According to GFN1-xTB (tight binding), SiSn (P6_3mc, no. 186) has a shear modulus (Hill average) of 22.22 GPa, a Young's modulus (Hill average) of 59.65 GPa, an energy relative to the P3m1 structure of 66.94 meV/atom, a Poisson's ratio (Hill average) of 0.343, a Vickers hardness (empirical estimate) of 3.355 GPa and a longitudinal speed of sound in a polycrystal of 4.576 km/s.

At the PET-OMat-S+D3(BJ) (machine-learned potential) level, In4B3P7 (Cm) shows a shear modulus (Hill average) of 50.33 GPa, a Young's modulus (Hill average) of 127.4 GPa, a Poisson's ratio (Hill average) of 0.266, a longitudinal speed of sound in a polycrystal of 5.875 km/s, a transverse speed of sound in a polycrystal of 3.317 km/s and an elastic Debye temperature of 416.3 K.